DFT results

SrTiO3 (perovskite, 4 f.u. cell, 1 La in place of Sr, 1 Al in place of Ti), lowest arrangement found, (001) film at +2% biaxial strain, space group P1, pseudocubic axes a ≤ b, single domain at 0 K and fixed strain by PBEsol (remark: the same calculation in r2SCAN+rVV10 missed its lab check; a very soft mode makes the permittivity uncertain normal to the film; functionals disagree on how polar it is; for one orientation of the dopants; the cell is polar, so this may be a frozen ferroelectric's response; omits the quantum motion that keeps real SrTiO3 non-polar) → smallest principal value of the zero-frequency dielectric tensor 53.9, principal static dielectric constant ε2 (ε1 ≤ ε2 ≤ ε3) 112, largest principal static dielectric constant 129
perovskite (SrTiO3)_8 containing 5 substitutional Sn at Ti positions, one quasi-random cell, stress-free, space group P1, pseudocubic axes a ≤ b ≤ c, single domain at 0 K and fixed strain by r2SCAN+rVV10 with PBEsol's Born charges and ε∞ (remark: this method missed its lab check; the cell is polar, so this may be a frozen ferroelectric's response; its symmetry isn't settled; omits the quantum motion that keeps real SrTiO3 non-polar) → smallest principal value of the zero-frequency dielectric tensor 25.1, principal static dielectric constant ε2 (ε1 ≤ ε2 ≤ ε3) 34.9, largest principal static dielectric constant 37.9
anatase TiO2 with 1 Dy for Ti and 1 Ta for Ti in 8 formula units, lowest arrangement found, stress-free, space group Cm, the ideal anatase cell's axes a ≤ b, single domain at 0 K and fixed strain by LDA (remark: the same calculation in r2SCAN+rVV10 missed its lab check; a very soft mode makes the permittivity uncertain along one axis; functionals disagree on whether it's polar; the cell is polar, so this may be a frozen ferroelectric's response) → smallest principal value of the zero-frequency dielectric tensor 21.7, principal static dielectric constant ε2 (ε1 ≤ ε2 ≤ ε3) 48.8, largest principal static dielectric constant 127
anatase (TiO2)_8 containing 4 substitutional Sn at Ti positions, one quasi-random cell, stress-free, space group P2221, the ideal anatase cell's axes a ≤ b, single domain at 0 K and fixed strain by PBEsol (remark: the same calculation in r2SCAN+rVV10 missed its lab check; a very soft mode makes the permittivity uncertain along one axis) → smallest principal value of the zero-frequency dielectric tensor 14.5, principal static dielectric constant ε2 (ε1 ≤ ε2 ≤ ε3) 69.5, largest principal static dielectric constant 128
CaTiO3 (perovskite, 8 f.u. cell, 1 La in place of Ca, 1 Al in place of Ti), one quasi-random cell, stress-free, space group P1, pseudocubic axes a ≤ b ≤ c, single domain at 0 K and fixed strain by r2SCAN+rVV10 with PBEsol's Born charges and ε∞ (remark: this method missed its lab check; a very soft mode makes the permittivity uncertain along one axis; functionals disagree over twofold along one direction; the cell is polar, so this may be a frozen ferroelectric's response; r2SCAN+rVV10 overestimates undoped CaTiO3's permittivity) → smallest principal value of the zero-frequency dielectric tensor 192, principal static dielectric constant ε2 (ε1 ≤ ε2 ≤ ε3) 214, largest principal static dielectric constant 342
rutile (101) TiO2/SiO2 SL, 1 and 1 cation planes in turn, stress-free, space group P21, the ideal rutile cell's axes, single domain at 0 K and fixed strain by PBEsol (remark: the same calculation in r2SCAN+rVV10 missed its lab check; the cell is polar, so this may be a frozen ferroelectric's response; undoped rutile TiO2 comes out much too soft) → smallest principal value of the zero-frequency dielectric tensor 28.2, principal static dielectric constant ε2 (ε1 ≤ ε2 ≤ ε3) 56.8, largest principal static dielectric constant 62.7
(111)-oriented SrTiO3/CaTiO3 perovskite superlattice, 1 and 3 cation planes in turn, stress-free, space group P21, pseudocubic axes a ≤ b ≤ c, single domain at 0 K and fixed strain by PBEsol (remark: the same calculation in r2SCAN+rVV10 missed its lab check; functionals disagree on how polar it is; the cell is polar, so this may be a frozen ferroelectric's response; omits the quantum motion that keeps real SrTiO3 non-polar) → smallest principal value of the zero-frequency dielectric tensor 211, principal static dielectric constant ε2 (ε1 ≤ ε2 ≤ ε3) 344, largest principal static dielectric constant 660
Sc-doped rutile TiO2 with 2 Sc replacing Ti and 1 O vacancy per 8 formula units, lowest arrangement found, (001) film at -2% biaxial strain, space group Imm2, the ideal rutile cell's axes a ≤ b, single domain at 0 K and fixed strain by PBEsol (remark: the same calculation in r2SCAN+rVV10 missed its lab check; undoped rutile TiO2 comes out much too soft) → smallest principal value of the zero-frequency dielectric tensor 21.8, principal static dielectric constant ε2 (ε1 ≤ ε2 ≤ ε3) 44.3, largest principal static dielectric constant 49.1
sulfur-alloyed rutile TiO2 containing 1 S in place of O per 8 formula units, stress-free, space group Cm, the ideal rutile cell's axes a ≤ b, single domain at 0 K and fixed strain by r2SCAN+rVV10 with PBEsol's Born charges and ε∞ (remark: this method missed its lab check; the cell is polar, so this may be a frozen ferroelectric's response; undoped rutile TiO2 comes out much too soft) → smallest principal value of the zero-frequency dielectric tensor 31.7, principal static dielectric constant ε2 (ε1 ≤ ε2 ≤ ε3) 104, largest principal static dielectric constant 104
perovskite modification of CaTiO3, (111) film clamped to the lattice of SrRuO3, space group Pc, pseudocubic axes a ≤ b ≤ c, single domain at 0 K and fixed strain by r2SCAN+rVV10 with PBEsol's Born charges and ε∞ (remark: this method missed its lab check; the cell is polar, so this may be a frozen ferroelectric's response; r2SCAN+rVV10 overestimates undoped CaTiO3's permittivity) → smallest principal value of the zero-frequency dielectric tensor 71.1, principal static dielectric constant ε2 (ε1 ≤ ε2 ≤ ε3) 177, largest principal static dielectric constant 252
Ruddlesden-Popper Sr4Ti3O10 with 2 La_Sr + 2 Al_Ti in a supercell of 2 formula units, lowest arrangement found, stress-free, space group P1, the ideal Ruddlesden-Popper cell's axes a ≤ b, single domain at 0 K and fixed strain by PBEsol (remark: the same calculation in r2SCAN+rVV10 missed its lab check; functionals disagree on whether it's polar; the cell is polar, so this may be a frozen ferroelectric's response) → smallest principal value of the zero-frequency dielectric tensor 25.0, principal static dielectric constant ε2 (ε1 ≤ ε2 ≤ ε3) 54.9, largest principal static dielectric constant 57.6
rutile-phase TiO2 doped substitutionally with 2 Y in place of Ti and interstitially with 2 Li per 8 formula units, lowest arrangement found, stress-free, space group C2, the ideal rutile cell's axes a ≤ b, single domain at 0 K and fixed strain by LDA (remark: the same calculation in r2SCAN+rVV10 missed its lab check; functionals disagree over twofold along one direction; functionals disagree on how polar it is; the cell is polar, so this may be a frozen ferroelectric's response; undoped rutile TiO2 comes out much too soft) → smallest principal value of the zero-frequency dielectric tensor 20.7, principal static dielectric constant ε2 (ε1 ≤ ε2 ≤ ε3) 52.4, largest principal static dielectric constant 111